{"formula": "a-Si3N4 with 4.3 NH2/nm² and 4.3 NH/nm²", "case": "reaction [CH3O3S]* + Hf(NMe2)4 → NMe2* + [CH3O3S]Hf(NMe2)3 (Hf(NMe2)4 = tetrakis(dimethylamido)hafnium) at a full inhibitor layer of methanesulfonic acid (bound by MeSO3H + NH2* → CH3SO3* + NH3; 3.4 per nm²), 1.16 nm² cell", "xc": "r2SCAN+rVV10", "remark": "an unconfirmed saddle; one patch of a glass that a learned potential made; the slab has a lower form", "Hf–O distance between the reacting atoms in the transition state [Å]": 4.00, "N–Si distance between the reacting atoms in the transition state [Å]": 2.75, "Hf–N distance between the reacting atoms in the transition state [Å]": 2.22, "O–Si distance between the reacting atoms in the transition state [Å]": 1.79}
{"formula": "methylated amorphous SiO2 with 2.8 Si-CH3/nm² and 1.4 OH/nm² (model of SiOCH)", "case": "reaction [C2H3O2]* + HfCl4 → Cl* + [C2H3O2]HfCl3 at a full inhibitor layer of acetic acid (bound by AcOH + OH* → C2H3O2* + H2O; 0.7 per nm²), 1.45 nm² cell", "xc": "r2SCAN+rVV10", "remark": "one patch of a glass that a learned potential made; the slab may have a lower form", "Hf–O distance between the reacting atoms in the transition state [Å]": 1.99, "Cl–Si distance between the reacting atoms in the transition state [Å]": 2.18, "Hf–Cl distance between the reacting atoms in the transition state [Å]": 2.78, "O–Si distance between the reacting atoms in the transition state [Å]": 3.53}
{"formula": "Cu2O(100) with a bridging OH density of 5.6 nm⁻², as a model of the native oxide on Cu", "case": "reaction HfCl4 → HfCl3* + Cl* at a full inhibitor layer of aniline (bound by aniline + OH* → C6H6N* + H2O; 4.2 per nm²), less one molecule per cell,, 1.43 nm² cell", "xc": "r2SCAN+rVV10", "Hf–O distance between the reacting atoms in the transition state [Å]": 2.00, "Cl–Cu distance between the reacting atoms in the transition state [Å]": 2.45, "Hf–Cl distance between the reacting atoms in the transition state [Å]": 2.63, "O–Cu distance between the reacting atoms in the transition state [Å]": 2.24}
{"formula": "bare Ru(0001)", "case": "reaction HfCp(OMe)3 → Hf(C5H5)(OMe)2* + OMe* (HfCp(OMe)3 = (cyclopentadienyl)trimethoxohafnium) at a full inhibitor layer of bis(dimethylamino)dimethylsilane (bound by SiMe2(NMe2)2 → SiC6H17N2* + ½ H2; 1.9 per nm²), 1.57 nm² cell", "xc": "r2SCAN+rVV10", "remark": "the inhibitors move aside, over an unknown barrier", "Hf–O distance between the reacting atoms in the transition state [Å]": 2.93, "O–Ru distance between the reacting atoms in the transition state [Å]": 2.26}
{"formula": "clean (111) facet of Pt", "case": "reaction [C2H3O2]* + HfCl4 → Cl* + [C2H3O2]HfCl3* at a full inhibitor layer of acetic acid (bound by AcOH → C2H3O2* + ½ H2; 7.2 per nm²), 1.67 nm² cell", "xc": "r2SCAN+rVV10", "remark": "an inhibitor lifts off the surface, over an unknown barrier; an unconfirmed saddle; includes a rearrangement of the surface", "Hf–O distance between the reacting atoms in the transition state [Å]": 2.09, "Hf–Cl distance between the reacting atoms in the transition state [Å]": 3.53, "Cl–Pt distance between the reacting atoms in the transition state [Å]": 2.95}
{"formula": "clean (110) facet of Mo", "case": "reaction [C2H5O]* + Hf(NMe2)4 → NMe2* + [C2H5O]Hf(NMe2)3 (Hf(NMe2)4 = tetrakis(dimethylamido)hafnium) at a full inhibitor layer of ethanol (bound by EtOH → C2H5O* + ½ H2; 5.9 per nm²), less one molecule per cell,, 1.54 nm² cell", "xc": "r2SCAN+rVV10", "remark": "the reference layer relaxed to a lower form", "Hf–O distance between the reacting atoms in the transition state [Å]": 2.10, "Hf–N distance between the reacting atoms in the transition state [Å]": 2.72, "N–Mo distance between the reacting atoms in the transition state [Å]": 2.53, "O–Mo distance between the reacting atoms in the transition state [Å]": 2.28}
{"formula": "non-crystalline HfO2 with 6.7 surface OH groups per square nanometer", "case": "reaction [C5H9O2]* + HfCp(NMe2)3 → NMe2* + [C5H9O2]Hf(C5H5)(NMe2)2* (HfCp(NMe2)3 = (cyclopentadienyl)tris(dimethylamido)hafnium) at a full inhibitor layer of pivalic acid (bound by tBuCOOH + OH* → C5H9O2* + H2O; 3.3 per nm²), less one molecule per cell,, 1.19 nm² cell", "xc": "r2SCAN+rVV10", "remark": "an unconfirmed saddle; one patch of a glass that a learned potential made", "transition-state Hf-O distance of the reacting pairs, shorter of the two [Å]": 2.43, "d_long(Hf-O) of the reacting pairs at the TS [Å]": 3.18, "transition-state N-Hf distance of the reacting pairs, shorter of the two [Å]": 2.19, "d_long(N-Hf) of the reacting pairs at the TS [Å]": 2.90}
{"formula": "clean (110) facet of W", "case": "reaction [CH3O3S]* + HfCl4 → Cl* + [CH3O3S]HfCl3* at a full inhibitor layer of methanesulfonic acid (bound by MeSO3H → CH3SO3* + ½ H2; 6.1 per nm²), less one molecule per cell,, 1.48 nm² cell", "xc": "r2SCAN+rVV10", "remark": "an unconfirmed saddle", "Hf–O distance between the reacting atoms in the transition state [Å]": 3.74, "Hf–Cl distance between the reacting atoms in the transition state [Å]": 3.14, "Cl–W distance between the reacting atoms in the transition state [Å]": 2.94}
{"formula": "clean TiN (100) facet", "case": "reaction [C5H7O2]* + HfCl4 → Cl* + [C5H7O2]HfCl3* at a full inhibitor layer of acetylacetone (enol) (bound by Hacac → C5H7O2* + ½ H2; 3.4 per nm²), 1.78 nm² cell", "xc": "r2SCAN+rVV10", "remark": "an unconfirmed saddle", "Hf–O distance between the reacting atoms in the transition state [Å]": 2.77, "Cl–Ti distance between the reacting atoms in the transition state [Å]": 2.58, "Hf–Cl distance between the reacting atoms in the transition state [Å]": 2.58}